First-principles data

According to r²SCAN on a learned potential's paths, Ca diffusion via vacancies in Ca3Ga2O6 (I4/mmm) (ion charge: 2, path: the easiest) has an activation energy for migration of 0.49 eV.